Simulation summary

B2 CoAl (space group Pm-3m), +0.75% biaxial strain in the (111) plane | DFT-LDA | atomic volume: 11.0 Å^3/atom